First-principles data

We ran DFT-PBE on Nb substituting for Zr in rock-salt ZrN in Fm-3m (25% Nb) and found that its lattice constant a is 4.552 angstrom, its average distance from the impurity site to the 6 nearest atoms is 2.276 angstrom and its volume change per atom is -2.892 %. We ran DFT-PBE on a Ge substitutional on B (GeB) in KBBF (KBe2BO3F2) in #155 (1 in 4) and found that its lattice constant a is 4.529 angstrom, its cell parameter along the c axis is 19.52 angstrom, its average distance from the impurity site to the 3 nearest atoms is 1.782 angstrom and its volume change per atom is 3.343 %. When rock-salt europium(II) oxide is calculated with DFT-PBEsol, the lattice constant a is 4.965 angstrom, the crystallographic density D_x is 9.115 g/cc, the avg. NN distance r_NN is 2.483 angstrom and the minimum nearest-neighbour distance is 2.483 angstrom. Experiment gives it a = 5.14 Å (NaCl type, 298 K) and a density of 8.21 g/cm³. We ran DFT-PBEsol on diamond cubic silicon in #227 and found that its lattice constant a is 5.436 angstrom, its crystallographic density D_x is 2.323 g/cc, its avg. NN distance r_NN is 2.354 angstrom and its average distance d_avg from Si to the 4 nearest atoms is 2.354 angstrom. Experiment gives it a = 5.43 Å (298 K) and a density of 2.3296 g/cm³ (diamond, 298 K, X-ray density). When zinc(II) oxide (ZnO) in #139 (under -0.8% of biaxial strain in the (001) plane) is calculated with DFT-PBEsol, the lattice constant a is 2.998 angstrom and the cell parameter along the c axis is 4.316 angstrom. We ran PBE+D3(BJ) on TiSn2S6 in #12 and found that its lattice constant a is 13.11 angstrom, its cell length b is 3.570 angstrom and its cell parameter along the c axis is 8.367 angstrom. When TaNbAsP in #7 is calculated with DFT-r2SCAN, the lattice constant a is 4.796 angstrom, the cell length b is 4.803 angstrom, the cell parameter along the c axis is 6.261 angstrom, the crystallographic density D_x is 9.468 g/cc, the avg. NN distance r_NN is 2.560 angstrom and the lattice angle β of the conventional cell is 112.5 degrees. We ran DFT-r2SCAN on Si5C4Ge in #8 and found that its lattice constant a is 10.77 angstrom, its cell length b is 3.175 angstrom, its cell parameter along the c axis is 7.999 angstrom and its lattice angle β of the conventional cell is 119.2 degrees. When Al substituting for Cd (site 2 of 2) in PbCd4Se5 in Imm2 (12.5% Al) is calculated with DFT (LDA), the lattice constant a is 4.268 angstrom, the cell length b is 22.61 angstrom, the cell parameter along the c axis is 5.827 angstrom, the average distance from the impurity site to the 4 nearest atoms is 2.408 angstrom and the volume change per atom is -3.455 %. When a Mg substitutional on Na (MgNa) in NaSrIn3P4 in #215 (1 in 4) is calculated with DFT-r2SCAN, the lattice constant a is 6.308 angstrom, the average distance from the impurity site to the 4 nearest atoms is 2.477 angstrom and the volume change per atom is 0.672 %. We ran DFT-PBE on Hf3CN2 in #164 and found that its lattice constant a is 3.238 angstrom, its cell parameter along the c axis is 7.913 angstrom, its crystallographic density D_x is 13.30 g/cc, its avg. NN distance r_NN is 2.269 angstrom and its minimum nearest-neighbour distance is 2.263 angstrom. We ran DFT-PBEsol on SnGeO4 in Pnc2 and found that its lattice constant a is 5.016 angstrom, its cell length b is 4.567 angstrom and its cell parameter along the c axis is 5.551 angstrom. We ran DFT-PBEsol on NiAgCu2 in #11 and found that its lattice constant a is 4.544 angstrom, its cell length b is 2.639 angstrom, its cell parameter along the c axis is 8.493 angstrom and its lattice angle β of the conventional cell is 100.5 degrees. When Mg3ZnO4 in #12 is calculated with DFT-r2SCAN, the lattice constant a is 9.884 angstrom, the cell length b is 2.983 angstrom and the cell parameter along the c axis is 5.162 angstrom. When dhcp cobalt is calculated with DFT-PBEsol, the lattice constant a is 2.463 angstrom, the cell parameter along the c axis is 7.975 angstrom, the crystallographic density D_x is 9.339 g/cc, the avg. NN distance r_NN is 2.449 angstrom and the minimum nearest-neighbour distance is 2.449 angstrom. Measurements on Co (ε, hexagonal, P63/mmc) find a density of 8800 kg/m³, or 8.8 g/cm³. When AlB2-type zirconium diboride in #191 is calculated with DFT-PBEsol, the lattice constant a is 3.156 angstrom, the cell parameter along the c axis is 3.508 angstrom, the crystallographic density D_x is 6.191 g/cc, the avg. NN distance r_NN is 2.058 angstrom and the average distance d_avg from Zr to the 12 nearest atoms is 2.529 angstrom. As measured, it has a = 3.169, c = 3.531 Å (C32 (AlB2 type)) and a density of 6.1 g/cm³ (hexagonal, hP3). We ran DFT-PBE on Ga3PAs2 in #156 (under -0.75% of biaxial strain in the (0001) plane ({111} on the underlying cubic axes)) and found that its lattice constant a is 3.975 angstrom and its cell parameter along the c axis is 9.841 angstrom. When a Sb substitutional on W (SbW) in TaWN2 in #25 (25% Sb) is calculated with DFT-r2SCAN, the lattice constant a is 2.954 angstrom, the cell length b is 2.943 angstrom, the cell parameter along the c axis is 5.080 angstrom, the average distance from the impurity site to the 6 nearest atoms is 2.399 angstrom and the volume change per atom is 4.958 %. We ran DFT-PBE on a sheet of LaTe3 and found that its lattice constant a is 4.420 angstrom, its avg. NN distance r_NN is 3.194 angstrom, its thickness excluding van der Waals radii is 9.628 angstrom and its average distance d_avg from La to the 9 nearest atoms is 3.361 angstrom. We ran DFT (LDA) on a Ni substitutional on Cu (NiCu) (next to 6 Al and 4 Co) in CoCuAl2 in #65 (1 in 9) and found that its lattice constant a is 4.898 angstrom, its cell length b is 8.419 angstrom, its cell parameter along the c axis is 7.919 angstrom, its average distance from the impurity site to the 10 nearest atoms is 2.404 angstrom and its volume change per atom is -0.298 %. We ran DFT-PBE on In2GaAl5N8 in #156 and found that its lattice constant a is 3.241 angstrom and its cell parameter along the c axis is 21.19 angstrom. When a Mg substitutional on Al (MgAl) (site 1 of 4) in Al2GaN3 in #156 (1 in 16) is calculated with DFT-r2SCAN, the lattice constant a is 3.138 angstrom, the cell parameter along the c axis is 15.24 angstrom, the average distance from the impurity site to the 4 nearest atoms is 2.026 angstrom and the volume change per atom is 0.892 %. When a Se substitutional on As (SeAs) in InAlAsBi in #160 (1 in 7) is calculated with DFT-r2SCAN, the lattice constant a is 4.444 angstrom, the cell parameter along the c axis is 21.54 angstrom, the average distance from the impurity site to the 4 nearest atoms is 2.740 angstrom and the volume change per atom is 1.470 %. When K2ReI6 in Fm-3m is calculated with DFT-PBE, the lattice constant a is 11.50 angstrom, the crystallographic density D_x is 4.481 g/cc, the avg. NN distance r_NN is 3.040 angstrom and the average nearest-neighbor distance for iodine atoms is 2.747 angstrom.